At the DFT-PBEsol level, the neutral silicon self-interstitial in tetragonal ordered YIr₂Ge₀.₅Si₁.₅ (space group P4̄m2, No. 115) (pure-element reservoirs, 30-atom supercell) shows an E_f of 1.89 eV.